Compound & Space group & Case & Functional & Remark & Result \\
\hline
cubic strontium molybdenum trioxide & Pm$\bar{3}$m & (210) face, outermost layer MoO$_{1.5}$ (out of MoO$_2$), subsurface SrO and, on the other side, outermost layer 0.5 O (out of MoO$_2$), subsurface SrO & r2SCAN & - & mean surface energy 1.52 J/m²; mean tensile surface stress averaged over directions 0.6 N/m \\
SrCaCu$_2$As$_2$ & P$\bar{3}$m1 & (0001) face, outermost layer half a layer of Sr, subsurface CuAs & r2SCAN & The ionisation energy lies outside the usual range, so it may be wrong & outer atoms move out from slab middle (Sr) -0.31 Å \\